Simulation summary

A (001)-oriented film of Ag3Au4La2 (thickness ≈ 7 Å, indices referred to the ordered cell, Cu substituted for the outermost Au) was studied in DFT (PBEsol), where its density of states within about 0.2 eV of the Fermi energy equals 0.670 states/eV per atom. A (10-10)-oriented film of Sn2Ga3RhY3 (thickness ≈ 12 Å, indices referred to the ordered cell, Si substituted for the outermost Sn) was studied in optB86b-vdW, where its density of states within about 0.2 eV of the Fermi energy equals 0.381 states/eV per atom. The (001) surface of TaPt3Ni in C2/c (4.4 Å film) was studied in DFT (r2SCAN), where its density of states within about 0.2 eV of the Fermi energy equals 0.871 states/eV per atom. the Cu2Mg(10-10) surface in P6_3/mmc, No. 194 (film thickness 12.8 Å) was studied in r2SCAN+D3(BJ)-ATM, where its density of states within about 0.2 eV of the Fermi energy equals 0.361 states/eV per atom. Within OFR2, the AgCa2(101) surface in I4/mcm, No. 140 (film thickness 12.2 Å) (remark: doubtful) is found to have a density of states within about 0.2 eV of the Fermi energy of 0.789 states/eV per atom. The (110) surface of Ta3V in Fm-3m (4.5 Å film) was studied in DFT (r2SCAN), where its density of states within about 0.2 eV of the Fermi energy equals 1.460 states/eV per atom. the Sn2InMg7(100) surface in I4/mmm, No. 139 (film thickness 9.6 Å) was studied in WC, where its density of states within about 0.2 eV of the Fermi energy equals 0.320 states/eV per atom. Within r2SCAN-L, AlRhRuTi in F-43m, No. 216 is found to have a density of states within about 0.2 eV of the Fermi energy of 0.064 states/eV per atom. Within hybrid DFT (HSE06), the (001) surface of VIr2Al8 in Immm (16.6 Å film) is found to have a density of states within about 0.2 eV of the Fermi energy of 0.277 states/eV per atom. the MoCrAs2(010) surface in Pmc2_1, No. 26 (film thickness 18.7 Å) was studied in HSEsol, where its density of states within about 0.2 eV of the Fermi energy equals 0.413 states/eV per atom. Within DFT (PBEsol), the RhFe5(100) surface in C2/m, No. 12 (film thickness 12.9 Å) is found to have a density of states within about 0.2 eV of the Fermi energy of 1.017 states/eV per atom, a spin polarization near EF of -17.10 % and a maximum site-projected spin moment of 2.960 μB. Bi3In2Ca2 in C2/m, No. 12 was studied in DFT (r2SCAN), where its density of states within about 0.2 eV of the Fermi energy equals 0.227 states/eV per atom. A (110) film of Y2PtIn (about 10 Å thick (on the ordered crystal's own axes), with Cd for the outermost In) was studied in rev-vdW-DF2, where its density of states within about 0.2 eV of the Fermi energy equals 0.790 states/eV per atom. hexagonal close-packed Ba was studied in TM, where its density of states within about 0.2 eV of the Fermi energy equals 1.615 states/eV per atom and its mean Fermi velocity ⟨vF⟩ equals 2.670 10⁵ m/s. the Ni6RhW(100) surface in I4/mmm, No. 139 (film thickness 9.1 Å) was studied in DFT (PBEsol), where its density of states within about 0.2 eV of the Fermi energy equals 1.301 states/eV per atom, its spin polarization near EF equals -21.25 % and its maximum site-projected spin moment equals 0.336 μB. Within PBEsol+SOC, the Fe4Mn(001) surface in I4/mmm, No. 139 (film thickness 7.0 Å) is found to have a density of states within about 0.2 eV of the Fermi energy of 1.296 states/eV per atom, a maximum site-projected spin moment of 2.890 μB and a maximum magnitude of the site-projected orbital moment of 0.074 μB. The (11-20) surface of TaTi2C3 in P-3m1 (9.2 Å film) was studied in r2SCAN+SOC, where its density of states within about 0.2 eV of the Fermi energy equals 0.363 states/eV per atom. the AlRu3Ti2(101) surface in P4/mmm, No. 123 (film thickness 8.6 Å) was studied in N12, where its density of states within about 0.2 eV of the Fermi energy equals 0.482 states/eV per atom. the Ni2CoMoSi5(100) surface in I-4m2, No. 119 (film thickness 5.6 Å) was studied in DFT (LDA), where its density of states within about 0.2 eV of the Fermi energy equals 0.741 states/eV per atom. The (100) surface of Be4B in P4/nmm (5.0 Å film) was studied in BEEF-vdW, where its density of states within about 0.2 eV of the Fermi energy equals 0.236 states/eV per atom. Within r2SCAN+rVV10, the (100) surface of LaNiGeN in P4/nmm (5.7 Å film) is found to have a density of states within about 0.2 eV of the Fermi energy of 0.473 states/eV per atom. The (100) surface of CaScSe2 in P4/nmm (7.9 Å film) was studied in r2SCAN+rVV10, where its density of states within about 0.2 eV of the Fermi energy equals 0.442 states/eV per atom. Within BLYP, the InLa2(001) surface in Pnma, No. 62 (film thickness 9.8 Å) is found to have a density of states within about 0.2 eV of the Fermi energy of 1.306 states/eV per atom. the Sn2V(0001) surface in P6_422, No. 181 (film thickness 4.9 Å) was studied in DFT (r2SCAN), where its density of states within about 0.2 eV of the Fermi energy equals 0.719 states/eV per atom, its spin polarization near EF equals 27.62 % and its maximum site-projected spin moment equals 3.031 μB. the SnGaTi4(11-20) surface in P-6m2, No. 187 (film thickness 9.2 Å) was studied in hybrid DFT (HSE06), where its density of states within about 0.2 eV of the Fermi energy equals 0.666 states/eV per atom. the IrCr(101) surface in P4/mmm, No. 123 (film thickness 8.6 Å) was studied in DFT (r2SCAN) (remark: doubtful: the cells may be in different spin or electronic states, so their differences needn't come from the stated change), where its density of states within about 0.2 eV of the Fermi energy equals 0.971 states/eV per atom. the CuCoTi2(110) surface in Fm-3m, No. 225 (film thickness 8.4 Å) was studied in DFT (LDA), where its density of states within about 0.2 eV of the Fermi energy equals 1.081 states/eV per atom. the Zn2Au2Mg3(110) surface in Cmmm, No. 65 (film thickness 11.9 Å) was studied in DFT (r2SCAN), where its density of states within about 0.2 eV of the Fermi energy equals 0.343 states/eV per atom. Within r2SCAN+SOC, Ti2SbTe2 in R-3m, No. 166 is found to have a density of states within about 0.2 eV of the Fermi energy of 0.617 states/eV per atom. Within OFR2, ScYAs in P4/nmm, No. 129 is found to have a density of states within about 0.2 eV of the Fermi energy of 0.773 states/eV per atom. Within BEEF-vdW, the Co8Mo(001) surface in I4/mmm, No. 139 (film thickness 3.5 Å) (remark: doubtful) is found to have a density of states within about 0.2 eV of the Fermi energy of 1.266 states/eV per atom, a spin polarization near EF of -37.53 % and a maximum site-projected spin moment of 1.522 μB. the Nb3As2P(010) surface in Imm2, No. 44 (film thickness 15.2 Å) was studied in DFT (PBEsol), where its density of states within about 0.2 eV of the Fermi energy equals 0.471 states/eV per atom.